Computed values

crystal  space group  system  method  remark  result  measured
(1 1 0)-oriented YScCu2 surface  P4/mmm  9.4 Å thin film  r2SCAN+SOC  doubtful  density of states within about 0.2 eV of the Fermi energy 0.948 states/eV per atom  -
La3Pt9ZnB2  P-3m1  P at the B position, sublattice concentration 1/4  HSE  -  density of states within about 0.4 eV of the Fermi energy 0.214 states/eV per atom  -
ScInCrWO8  P3m1  -  LDA+U  -  calculated Eg 1.66 eV  -
Ti5Ta3N4  P4mm  Nb at the Ti position (site 1 of 5), sublattice concentration 1/20  r²SCAN  -  unit-cell edge length a 3.067 Å; unit cell dimension c 16.09 Å; average distance from the dopant site to its nearest neighbor 2.311 Å; lattice volume change on a per-atom basis 0.240 %  -
2H-ZnS  -  Be at the Zn position, sublattice concentration 1/18  GW (G₀W₀@HSE06)  -  calculated maximum bandgap in the neighbourhood of the Fermi energy 3.948 eV; calculated HOMO-LUMO gap 3.948 eV  undoped ZnS (2H, P63mc): band gap 3.91 eV (2 K, gap at Gamma)
Pt4S3Se3Te2  Cm  -  HSE06+D3(BJ)  doubtful: it includes the strain energy of another functional's geometry  formation energy per atom -0.43 eV per atom  -
(1 0 0)-oriented stannite-type Cu2HgGeTe4 surface  -  9.2 Å thin film  DFT-LDA  -  ionization energy 4.98 eV  -
Ba2Ti6O13  C2/m  Y substituting for Ti (site 3 of 3), 1 in 12  GGA-PBEsol  -  substitution energy E_sub -0.58 eV  -
SrAgIn  P31m  Pd at the Ag position (next to 3 In and 6 Sr), sublattice concentration 1/9  r²SCAN  -  unit-cell edge length a 7.868 Å; unit cell dimension c 4.509 Å; average distance from the dopant site to its 9 nearest neighbors 3.141 Å; lattice volume change on a per-atom basis -1.074 %  -
Ba11Sr3  C2/m  La substituting for Sr (12-fold site), 1 in 6  r²SCAN  -  unit-cell edge length a 22.16 Å; unit cell dimension b 18.65 Å; unit cell dimension c 4.383 Å; average distance from the dopant site to its 12 nearest neighbors 4.312 Å; lattice volume change on a per-atom basis -2.367 %  -
MnFe3N4  I-42m  neutral Fe on the Mn site, relative to the pure elements, supercell of 32 atoms  GGA-PBEsol  -  defect formation enthalpy ΔHf 0.31 eV  -
Ge2SSe  -  neutral vacant Se site in a sheet, 32 atoms/cell  GGA-PBEsol  -  vertical distance between the top and bottom atoms 2.675 Å; mean outward relaxation of the nearest neighbours around the defect -0.395 Å; largest host-atom relaxation distance 0.596 Å  -